Calculations on a free-standing (112) nanofilm (thickness 1.88 nm) of HfAl3 (space group I4/mmm, No. 139) (D0_22, 8 atomic layers thick, T = 300 K, transport along [11-1]) with RPBE on rescaled r2SCAN geometries (remark: not checked against measurements) yield a ballistic Landauer conductance per width of 8.44 G₀/nm, a conductance per unit cross-section in the ballistic limit of 0.344 ×10¹⁵ S/m², a ratio of ballistic conductance per cross-sectional area to that of the bulk of 0.725 and a σ/σ_bulk in the constant relaxation time approximation with τ = τ_bulk of 0.454.
Calculations on a free-standing 0.42 nm thick (110) film of OsSi (space group Pm-3m) (2 atomic layers, 300 K, current along [1-10]) with PBEsol on rescaled r2SCAN geometries (remark: not checked against measurements) yield a ballistic Landauer conductance per width of 6.89 G₀/nm, a conductance per unit cross-section in the ballistic limit of 1.29 ×10¹⁵ S/m², a ratio of ballistic conductance per cross-sectional area to that of the bulk of 2.73 and a σ/σ_bulk in the constant relaxation time approximation with τ = τ_bulk of 1.25.
With PBEsol + non-self-consistent spin-orbit coupling on rescaled r2SCAN geometries, we obtain for a free-standing (10-10) nanofilm (thickness 1.2 nm) of IrAl3 (space group P63/mmc, No. 194) (10 atomic planes, both outermost planes Al, [0001] transport at 300 K) (remark: not checked against measurements; partly reconstructed from the ideal cut) a Sharvin conductance per width GSh/W at a Fermi-level offset of -0.2 eV of 2.72 G₀/nm, a Sharvin conductance per width GSh/W at a Fermi-level offset of -0.1 eV of 2.40 G₀/nm, a Sharvin conductance per width GSh/W at a Fermi-level offset of +0.1 eV of 3.10 G₀/nm and a Sharvin conductance per width GSh/W at a Fermi-level offset of +0.2 eV of 3.32 G₀/nm.
With RPBE on rescaled r2SCAN geometries, we obtain for a free-standing (010) nanofilm (thickness 3 nm) of NiSi (space group Pnma, No. 62) (thickness: 18 atomic layers, top-side adsorbate: ordered N at 3.5 atoms/nm², temperature: 300 K, transport direction: [100]) (remark: not checked against measurements) a ballistic Landauer conductance per width of 19.6 G₀/nm, a conductance per unit cross-section in the ballistic limit of 0.499 ×10¹⁵ S/m², a ratio of ballistic conductance per cross-sectional area to that of the bulk of 0.782, a σ/σ_bulk in the constant relaxation time approximation with τ = τ_bulk of 0.612 and a ballistic conductance ratio G/G_clean (same crystallographic direction) of 0.901.
Calculations on a free-standing (100) nanofilm (thickness 2.94 nm) of Co (space group Fm-3m, No. 225) (17-atomic-layer film with current flowing along [011] at 300 K) with RPBE on rescaled PBEsol geometries (remark: not checked against measurements; a lower magnetic state may have been missed) yield a Sharvin conductance per width GSh/W at a Fermi-level offset of -0.2 eV of 50.6 G₀/nm, a Sharvin conductance per width GSh/W at a Fermi-level offset of -0.1 eV of 52.2 G₀/nm, a Sharvin conductance per width GSh/W at a Fermi-level offset of +0.1 eV of 55.6 G₀/nm and a Sharvin conductance per width GSh/W at a Fermi-level offset of +0.2 eV of 55.2 G₀/nm.
With PBEsol on rescaled r2SCAN geometries, we obtain for a free-standing (110) nanofilm (thickness 1.12 nm) of W (space group Im-3m, No. 229) (thickness: 5 atomic layers, top-side adsorbate: ordered O at 7 atoms/nm², temperature: 300 K, transport direction: [001]) (remark: not checked against measurements) a Sharvin conductance per width GSh/W at a Fermi-level offset of -0.2 eV of 11.7 G₀/nm, a Sharvin conductance per width GSh/W at a Fermi-level offset of -0.1 eV of 11.3 G₀/nm, a Sharvin conductance per width GSh/W at a Fermi-level offset of +0.1 eV of 12.4 G₀/nm and a Sharvin conductance per width GSh/W at a Fermi-level offset of +0.2 eV of 11.9 G₀/nm.
With r²SCAN, we obtain for a free-standing (10-10) nanofilm (thickness 1.12 nm) of MoP (space group P-6m2, No. 187) (asymmetric slab of 8 atomic layers, ordered O adlayer of 9.7 atoms/nm² on the P-terminated top surface, T = 300 K, transport along [1-210]) (remark: not checked against measurements) a Sharvin conductance per width GSh/W at a Fermi-level offset of -0.2 eV of 6.72 G₀/nm, a Sharvin conductance per width GSh/W at a Fermi-level offset of -0.1 eV of 6.91 G₀/nm, a Sharvin conductance per width GSh/W at a Fermi-level offset of +0.1 eV of 7.04 G₀/nm and a Sharvin conductance per width GSh/W at a Fermi-level offset of +0.2 eV of 7.01 G₀/nm.
Calculations on a free-standing (101) nanofilm (thickness 1.12 nm) of Mo2N (space group I41/amd, No. 141) (18 atomic layers, Mo termination top and bottom, bulk-truncated d12 = 0.94 Å to the mixed Mo/N layer, 300 K, I ∥ [010]) with PBEsol on rescaled r2SCAN geometries (remark: not checked against measurements) yield a ballistic Landauer conductance per width of 6.19 G₀/nm, a conductance per unit cross-section in the ballistic limit of 0.429 ×10¹⁵ S/m², a ratio of ballistic conductance per cross-sectional area to that of the bulk of 0.450 and a σ/σ_bulk in the constant relaxation time approximation with τ = τ_bulk of 0.267.
Calculations on a free-standing (100) nanofilm (thickness 0.45 nm) of HfN (space group Fm-3m, No. 225) (2-atomic-layer film with current flowing along [001] at 300 K) with PBEsol on rescaled r2SCAN geometries (remark: not checked against measurements) yield a Sharvin conductance per width GSh/W at a Fermi-level offset of -0.2 eV of 6.74 G₀/nm, a Sharvin conductance per width GSh/W at a Fermi-level offset of -0.1 eV of 7.19 G₀/nm, a Sharvin conductance per width GSh/W at a Fermi-level offset of +0.1 eV of 7.15 G₀/nm and a Sharvin conductance per width GSh/W at a Fermi-level offset of +0.2 eV of 7.23 G₀/nm.
With RPBE on rescaled r2SCAN geometries, we obtain for a free-standing (0001) nanofilm (thickness 1.3 nm) of TaN (space group P-6m2, No. 187) (thickness 9 atomic layers, two Ta-terminated surfaces, plus an ordered top-side N adlayer, areal density 6.7 at./nm², T = 300 K, I ∥ [1-100]) (remark: not checked against measurements; a slightly lower magnetic state may exist) a Sharvin conductance per width GSh/W at a Fermi-level offset of -0.2 eV of 8.31 G₀/nm, a Sharvin conductance per width GSh/W at a Fermi-level offset of -0.1 eV of 7.94 G₀/nm, a Sharvin conductance per width GSh/W at a Fermi-level offset of +0.1 eV of 6.28 G₀/nm and a Sharvin conductance per width GSh/W at a Fermi-level offset of +0.2 eV of 5.78 G₀/nm.
With PBEsol on rescaled r2SCAN geometries, we obtain for a free-standing (001) nanofilm (thickness 1.75 nm) of TiSi (space group Pnma, No. 62) (28 atomic layers thick, each surface Si/Ti-terminated and cut 1.13 Å above the underlying Si/Ti layer, T = 300 K, current in the [100] direction) (remark: not checked against measurements) a Sharvin conductance per width GSh/W at a Fermi-level offset of -0.2 eV of 6.00 G₀/nm, a Sharvin conductance per width GSh/W at a Fermi-level offset of -0.1 eV of 5.05 G₀/nm, a Sharvin conductance per width GSh/W at a Fermi-level offset of +0.1 eV of 4.83 G₀/nm and a Sharvin conductance per width GSh/W at a Fermi-level offset of +0.2 eV of 4.78 G₀/nm.
With PBEsol on rescaled r2SCAN geometries, we obtain for a free-standing (110) nanofilm (thickness 1.09 nm) of Al3Ru2 (space group I4/mmm, No. 139) (5-atomic-layer film with current flowing along [1-1-1] at 300 K) (remark: not checked against measurements) a ballistic Landauer conductance per width of 5.61 G₀/nm, a conductance per unit cross-section in the ballistic limit of 0.400 ×10¹⁵ S/m², a ratio of ballistic conductance per cross-sectional area to that of the bulk of 1.21 and a σ/σ_bulk in the constant relaxation time approximation with τ = τ_bulk of 0.904.
With RPBE on rescaled r2SCAN geometries, we obtain for a free-standing (101) nanofilm (thickness 1.27 nm) of Al3Os2 (space group I4/mmm, No. 139) ([1-1-1] transport at 300 K, 21-atomic-layer slab with two Al-terminated surfaces, each cleaved 0.59 Å above the underlying Al layer) (remark: not checked against measurements; functionals differ widely on its moments) a Sharvin conductance per width GSh/W at a Fermi-level offset of -0.2 eV of 4.53 G₀/nm, a Sharvin conductance per width GSh/W at a Fermi-level offset of -0.1 eV of 4.71 G₀/nm, a Sharvin conductance per width GSh/W at a Fermi-level offset of +0.1 eV of 3.76 G₀/nm and a Sharvin conductance per width GSh/W at a Fermi-level offset of +0.2 eV of 3.24 G₀/nm.
With r²SCAN, we obtain for a free-standing (001) nanofilm (thickness 0.57 nm) of TaP (space group I41md, No. 109) (asymmetric slab of 4 atomic layers, ordered O adlayer (9 atoms/nm²) on the Ta-terminated top surface, 300 K, transport along the higher-conductivity in-plane <100> direction) (remark: not checked against measurements) a ballistic Landauer conductance per width of 3.89 G₀/nm, a conductance per unit cross-section in the ballistic limit of 0.529 ×10¹⁵ S/m², a ratio of ballistic conductance per cross-sectional area to that of the bulk of 10.4 and a σ/σ_bulk in the constant relaxation time approximation with τ = τ_bulk of 10.5.
With PBEsol on rescaled r2SCAN geometries, we obtain for a free-standing (0001) nanofilm (thickness 1.48 nm) of VSi2 (space group P6222, No. 180) (7-atomic-layer film with current flowing along [10-10] at 300 K) (remark: not checked against measurements) a Sharvin conductance per width GSh/W at a Fermi-level offset of -0.2 eV of 7.27 G₀/nm, a Sharvin conductance per width GSh/W at a Fermi-level offset of -0.1 eV of 7.01 G₀/nm, a Sharvin conductance per width GSh/W at a Fermi-level offset of +0.1 eV of 6.95 G₀/nm and a Sharvin conductance per width GSh/W at a Fermi-level offset of +0.2 eV of 6.56 G₀/nm.
Calculations on a free-standing (10-11) nanofilm (thickness 0.45 nm) of Ti (space group P63/mmc, No. 194) (4 atomic layers, both surfaces Ti-terminated and cleaved 0.37 Å above the next layer, T = 300 K, transport along [11-2-3]) with r²SCAN (remark: not checked against measurements; magnetic here, unlike the bulk, perhaps spuriously; very sensitive to the Fermi level) yield a ballistic Landauer conductance per width of 0.596 G₀/nm, a conductance per unit cross-section in the ballistic limit of 0.104 ×10¹⁵ S/m², a ratio of ballistic conductance per cross-sectional area to that of the bulk of 0.155, a σ/σ_bulk in the constant relaxation time approximation with τ = τ_bulk of 0.209 and a fraction of the ballistic conductance carried by the more conductive spin channel of 50 %.